First-principles data

| Crystal | Symmetry | System | Functional | Remark | Result | experiment |
|---|---|---|---|---|---|---|
| isolated C⁰–Os⁰ atom pair | - | lowest state found, impact parameter b = 0, vs. E_cm | scalar-relativistic ωB97M-V | not checked against measurements; lacks spin-orbit coupling, which matters here | internuclear separation at closest approach for E = 1 eV 1.285 Å; internuclear separation at closest approach for E = 3 eV 1.251 Å; internuclear separation at closest approach for E = 10 eV 1.165 Å; internuclear separation at closest approach for E = 30 eV 1.029 Å; internuclear separation at closest approach for E = 100 eV 0.836 Å | - |
| clean Si(001)-(2×1) surface with Ge as the topmost atomic layer | - | reaction Pb (adatom) + Ge (top layer) → Pb (top layer) + Ge (adatom) (an adatom's exchange into the top layer), cell cross-section 2.36 nm² parallel to the surface | r2SCAN+rVV10 | not checked against measurements; a spin crossing wasn't calculated; a structure isn't fully relaxed; its electronic state is in doubt | forward activation energy 1.43 eV; activation energy of the reverse reaction 0.67 eV | - |
| antipolar orthorhombic (Pbca) ZrO2 with Al on 12.5% of the cation sites and compensating vacancies on 3.12% of the O sites | - | stress-free, one quasi-random Zr28Al4O62 cell | DFT-PBEsol | not checked against measurements; the polar phase is strongly distorted | energy relative to the polar orthorhombic Pca2_1 phase 33.7 meV per formula unit | - |
| gas-phase reaction BiCl → Bi + Cl | - | - | PBE0-D3(BJ) | spin-orbit coupling is treated only roughly | Bi-Cl bond distance to the departing ligand in the reactant complex 2.432 Å; total Mayer-Wiberg bond order to the leaving ligand 0.98; reciprocal of the compliance constant of the bond that breaks 202 N/m; Bader charge of the leaving ligand in the reactant -0.54 e; electronic dissociation energy to unrelaxed fragments 303 kJ/mol | - |
| m-ZrO2 | - | Zr vacancy paired with an O vacancy, charge -3, spin 1/2, on the O site with 3 Zr at a mean 2.09 Å, about C1 symmetry, nucleus: O with 4 Zr at 2.13 to 2.31 Å, 5.55 Å from the atom with the most spin | DFT-HSE06 | - | integrated p spin density inside the atomic PAW sphere 0.003 electrons | - |
| a-HfO2 substrate with 6.7 OH per nm² after the Ru(DMBD)(CO)3 precursor has reacted to give surface-bound Ru(DMBD)(CO)2 and free CO | - | reaction Ru(dmbd)(CO)2* + H2 → RuH(CO)2(dmbd·H)* (and then RuC8H12O2 leaves to the gas), 1.19 nm² periodic slab, gas held at 10 Pa | transition-state theory on r2SCAN+rVV10 | not checked against measurements; one patch of a glass that a learned potential made; the precursor's own reaction is doubtful; the saddle may be that of another motion | log10(A / s⁻¹) for the reaction from the adsorbed state at 250 °C 13.6; log10[k(250 °C)/s⁻¹] for the adsorbed precursor state reacting 4.5 | - |
| wurtzite Al0.75Sc0.25N with Mg on 8.33% of the cation sites and Si on 8.33% of the cation sites | - | stress-free, one quasi-random Al28Sc12Si4Mg4N48 cell | r2SCAN+rVV10 | this method missed its lab check | thickness coupling coefficient kt² 16.2 % | - |
| wurtzite Al0.75Sc0.25N with Gd on 8.33% of the cation sites | - | stress-free, one quasi-random Al32Sc12Gd4N48 cell, single domain | DFT-r2SCAN | not checked against measurements | stiffness matrix element C11 288 GPa; stiffness matrix element C12 143 GPa; stiffness matrix element C13 124 GPa; stiffness matrix element C33 229 GPa; stiffness matrix element C44 93 GPa | - |
| gas-phase dissociative electron attachment e⁻ + Te(vinyl)Cl → TeCl + C2H3⁻ | - | - | CCSD(T)//ωB97X-D3(BJ) | not checked against measurements | 0 K thermochemical threshold energy 1.94 eV | - |
| gaseous MoO(NMe2)2⁻ | - | doublet, anion of: bis(dimethylamido)oxomolybdenum | ωB97X-D3(BJ) | - | Hirshfeld charge of the molybdenum atom 0.31 e; Hirshfeld charge of the oxygen atom -0.51 e; minimum q_Hirshfeld among the NMe₂ ligands -0.42 e; highest Hirshfeld charge on an NMe2 ligand -0.38 e; Mo Hirshfeld spin population 0.89; O Hirshfeld spin population 0.00 | - |
| Si nitride Si-N bond cleavage by HF + H3O⁺ (Si(NH2)2F-NHSiH3 cluster, water as solvent) | - | 1 M pre-complexed etchant, +3 explicit H2O, associative route | LC-ωPBE-D3(BJ)/SMD//B3LYP-D4 | this method missed its lab check | G_rel of the reactant complex (RC) at 25 °C, with the infinitely separated reactants set to zero -13.3 kJ/mol; ΔG(separated reactants → TS1) for Si-F formation with 3 H transfers at 25 °C -3.7 kJ/mol; free energy of intermediate 1 (adduct) at 25 °C with respect to the separated reactants -94.0 kJ/mol; free energy of the second transition state (formation of the Si–O bond) relative to the isolated reactants at 25 °C -81.8 kJ/mol; Gibbs free energy change from the separated reactants to the second intermediate, an adduct, at 25 °C -112.2 kJ/mol; Gibbs free energy of the third intermediate (adduct) relative to the separated reactants at 25 °C -98.2 kJ/mol | - |
| amorphous SiO2 surface bearing 4.1 OH groups per nm² | - | reaction O-H* + RuCp2 → O-Ru(C5H5)* + CpH (RuCp2 = bis(cyclopentadienyl)ruthenium) at a full inhibitor layer of (dimethylamino)trimethylsilane (bound by SiMe3(NMe2) + H* → SiC3H9* + C2H7N; 2.8 per nm²), less one molecule per cell,, cell footprint 1.45 nm² | ωB97M-V//r2SCAN+rVV10 | not checked against measurements; one patch of a glass that a learned potential made; the slab has a lower form | E_TS relative to the separated reactants 1.71 eV; activation barrier from the adsorbed state 2.48 eV; increase in TS energy caused by the inhibitor, relative to the uninhibited surface, each at its best site 0.90 eV; reaction energy from the separated reactants to the adsorbed products 0.64 eV; reaction energy including product desorption, relative to the separated reactants 2.02 eV | - |
| dissociative attachment of a free electron to BF2Cl (gas phase, products BFCl⁻ and F) | - | - | B2GP-PLYP-D3(BJ)//ωB97X-D3(BJ) | not checked against measurements | 0 K thermochemical threshold energy 5.91 eV | - |
| gas-phase reaction RuCl3 + SiH4 → RuHCl2 + SiH3Cl | - | - | transition-state theory on CCSD(T)//PBE0-D3(BJ) | not checked against measurements; the program warned about an electronic state; the reactants first form a complex; oxidative addition wasn't searched; at the collision or kT/h limit | log10 of the reaction frequency per molecule (s⁻¹) in 100 Pa of co-reactant at 200 °C 6.9 | - |
| clean Si(001)-2×1, strained by −3.0% in its plane, with its top layer of Sb | - | reaction 2 Sb (top layer) → Sb2(g) + a dimer vacancy (desorption of a group V dimer) at the two atoms of one dimer (bare Sb and bare Sb), cell cross-section 2.22 nm² parallel to the surface | transition-state theory on RPBE//r2SCAN+rVV10 | not checked against measurements; for the first to leave a perfect terrace; the products lie above the transition state | log k (base 10, s⁻¹), 400 °C -1.3; log k (base 10, s⁻¹), 600 °C 2.5; log k (base 10, s⁻¹), 800 °C 4.8; log k (base 10, s⁻¹), 1000 °C 6.4 | - |
| one Fe atom on suspended single-layer 1H-WSe2 containing one W vacancy | - | - | HSE06+rVV10 on r2SCAN+rVV10 geometries | the same calculation in r2SCAN+rVV10 missed its lab check | E_sheet + E_free atom − E_sheet+atom at the most stable site 7.39 eV; energy change from an adatom on the pristine sheet to the most stable site -7.05 eV | - |
| rutile TiO2 with 2 Al_Ti and 1 V_O per 16-f.u. cell | - | lowest arrangement found, (110) film at -1% biaxial strain, space group Fmm2, the ideal rutile cell's axes a ≤ b | PBEsol on r2SCAN+rVV10 geometries | not checked against measurements; the rutile cell can't hold a distortion that may lower it; for one orientation of the dopants | mean Born effective charge Z*_aa of O -2.71 e; average O Born charge Z* parallel to b -2.71 e; average dynamical effective charge of oxygen in the c direction -3.41 e | - |
| ordered Hf0.5Zr0.5O2 | No. 7 | Cu atom occupying a Hf lattice site, polar orthorhombic phase, Hf and Zr in alternate (001) planes, charge 0, spin 3/2, about C1 symmetry, nucleus: Zr with 7 O at 2.03 to 2.29 Å, 3.62 Å from the atom with the most spin | r2SCAN on HSE06 geometries | hardly checked against measurements for such a metal; a lower, rearranged state exists; the isotropic part lacks core polarization; in a test radical the isotropic part was over 25% off the all-electron value | Zr-91 spin-dipolar hyperfine constant A_dip (A∥ = A_iso + 2A_dip) -0.84 MHz | - |
| AsH3 adsorbed on Ir(111), with a quarter layer of O in fcc hollows (2×2) | - | coverage 0.98 per nm², intact | rev-vdW-DF2 | - | shortest As-Ir bond length between adsorbate and surface 2.40 Å | - |
| gaseous AsF2Cl⁺ | - | doublet, cation of: chlorodifluoroarsine | ωB97X-D3(BJ) | - | vibrational zero-point energy 0.172 eV | - |
| amorphous In-Ga-Zn-O (In:Ga:Zn = 2:3:1) | - | O atom (bonded to 4 In at 2.07 to 2.33 Å), defect-free, melt-quenched sample 1 | DFT-r2SCAN | such values missed their lab check; a learned potential made the glass | ¹⁷O C_Q -2.35 MHz; electric-field-gradient (EFG) asymmetry η 0.41 | - |
| a-InGaZnO (In:Ga:Zn = 1:4:1) with one O atom replaced by N | - | in place of an O atom that had two Ga neighbors at 1.81 and 1.91 Å and one In neighbor at 2.12 Å | DD-PBE0 | a learned potential made the glass; not checked against measurements, and a related check on crystals missed; a single hole may be bound too weakly; one site in one model | (+/0) donor level below the conduction band 1.45 eV; (0/-) acceptor level below the conduction band 1.65 eV; (+/0) donor level above the valence band 2.46 eV; (0/-) acceptor level above the valence band 2.26 eV | - |
| rutile GeO2 | P42/mnm | C on Ge's site | DFT-r2SCAN | - | N_unpaired (q = +4) 0.0; N_unpaired (q = +3) 1; N_unpaired (q = +2) 0.0; N_unpaired (q = +1) 1; N_unpaired (q = 0) 0.0 | - |
| Be1 Ti1 | No. 221 | - | RPBE | - | cell length a 2.957 Å | a = 2.94 Å (B2, CsCl type, metastable phase, approximate stoichiometry) |